A C atom (bonded to H and 2 C; one of 5 alike) of intact adsorbed benzaldehyde on dried a-SiO2 with strained, exposed Si atoms and 1.4 free OH groups per nm² (0.69 nm⁻² coverage) was studied in r2SCAN+rVV10 (remark: one small patch, and a learned potential made the glass; the surface is metastable, as it has a lower form; at best metastable, as a reacted form is lower), where its bond distance R(C–H) equals 1.08 Å, its shortest C–C bond length equals 1.39 Å, its longest C–C bond length equals 1.40 Å and its height z (z = 0 at the top heavy atom of the adsorbate-free surface) equals 1.1 Å.
Within r2SCAN+rVV10, aniline adsorbed on amorphous Si3N4 with 4.3 NH2 and 4.3 NH per nm² (coverage 0.86 × 10¹⁴ cm⁻², molecular state) (remark: one small patch, and a learned potential made the glass; the surface is metastable, as it has a lower form) is found to have a surface deformation energy of 0.07 eV, a distortion energy of the adsorbate, E_dist,ads of 0.03 eV, an interaction energy between the distorted adsorbate and distorted surface of -0.99 eV and a change in nonlocal dispersion energy on adsorption of -0.36 eV.
The reaction O-H* + Ru(EtCp)2 → O-Ru(EtCp)* + EtCpH (Ru(EtCp)2 = bis(ethylcyclopentadienyl)ruthenium) at a full inhibitor layer of (dimethylamino)trimethylsilane (bound by SiMe3(NMe2) + H* → SiC3H9* + C2H7N; 2.7 per nm²) on a-Al2O3 with a surface OH coverage of 7.2 per nm² (simulation cell cross-section 1.11 nm²) was studied in r2SCAN+rVV10 (remark: not checked against measurements; one patch of a glass that a learned potential made; the slab has a lower form), where its energy of the separated products relative to the separated reactants equals 1.92 eV.
2H-WSe2 (P63/mmc) substitutionally doped with nitrogen to 6.7×10²⁰ cm⁻³ (2.08% of the selenium sites) (bulk layered crystal, periodic array of neutral dopants, at the undoped r2SCAN+rVV10 lattice, site symmetry 3m) was studied in r2SCAN+rVV10 (remark: not checked against measurements), where its mean NN distance d_NN of N equals 2.011 Å, its displacement of the N atom from its ideal lattice site equals 0.74 Å, its M_tot per dopant equals 0.31 μ_B and its mean undoped-host bond length at the substitution site equals 2.533 Å.
Within rev-vdW-DF2, atomic O on O-precovered Ir(211) (3.7 O/nm²) (cell cross-section 1.09 nm^2) is found to have a shortest O–Ir bond length between adsorbate and surface of 2.03 Å.
A C atom (bonded to 2 H and 2 C; C-C 1.52 Å) of intact adsorbed BuSH on clean Rh(111) surface (1.01 nm⁻² coverage) was studied in r2SCAN on r2SCAN+rVV10 geometries (remark: at best metastable, as a reacted form is lower), where its ground-state partial charge on C from Bader analysis equals 0.04 e, its net Bader charge of the core-ionized carbon atom, core-hole charge included equals -1.07 e and its core-hole-induced increase in the adsorbate's Bader electron count (overestimates CT) equals 0.42.
Within BEEF-vdW on rescaled rev-vdW-DF2 geometries, C adsorbed on Mo(110) (C at 1.8 at./nm², strongest binding site) (remark: the same calculation in rev-vdW-DF2 missed its lab check on pure metals) is found to have an adsorption energy of carbon with respect to gaseous CH4 less 2 H2 (negative values are exothermic) of 1.14 eV.
SiH2Cl2_ads → SiH2Cl_ads + Cl_ads on silicon-terminated Mo3Si(110) was studied in r2SCAN+rVV10//rev-vdW-DF2 (remark: not checked against measurements), where its Δ_rE for separately adsorbed species equals 0.23 eV.
Within ωB97M-V/SMD//B3LYP-D4, the first transition state in the aqueous cleavage of the Si-O bond of Si(OH)-O at a corner of the cage Si4O6, whose other corners bear H (a cluster model of SiO2) by HF (3 further explicit waters, etchant at 1 mol/L, associative path; at this point: Si-F forms) is found to have a WBI of the Si–O bond to the leaving group of 0.68, a charge of the central Si in Knizia's intrinsic atomic orbital scheme of 1.91 e, a q_IAO(leaving O) of -1.01 e and a WBI of the forming Si–F bond of 0.17.
The reaction Si-O + H2O → Si-OH + H-O of one molecule with one Si-O bond in glassy Si2N2O (single site chosen for a low-energy transition state: bond length 1.63 Å, Si under attack with 3 O and 1 N neighbors, departing O with 2 Si neighbors and a bond angle of 122°) was studied in transition-state theory on r2SCAN+rVV10 (remark: not checked against measurements; a learned potential made the glass; the attacked bond doesn't fully break; no tunnelling or back reaction), where its pre-exponential factor including the ZPE term at 900 °C (log10 of the value in s⁻¹) equals 13.3.
Within r2SCAN, oxygen interstitial (O_i) in amorphous In-Zn oxide with In:Zn = 1:3 (at a site where it rests at charge 0 as a peroxide ion, with O bonded to Zn at 2.07 Å, In at 2.28 Å, In at 2.41 Å, and O bonded to Zn at 2.05 Å, Zn at 2.10 Å, In at 2.22 Å) (remark: a learned potential made the glass; not checked against measurements, and a related check on crystals missed; a single hole may be bound too weakly; one site in one model; includes a lasting rearrangement of the glass) is found to have an E_c − ε(0/−1) of 0.52 eV and an ε(0/−1) − E_v of 0.35 eV.
Within ωB97M-V//ωB97X-D3(BJ), the gas-phase dissociative ionization e⁻ + Zr(tBu)Cl3 → Zr(tBu)Cl2 + Cl⁺ + 2 e⁻ (remark: not checked against measurements) is found to have a thermodynamic threshold energy at 0 K of 18.03 eV.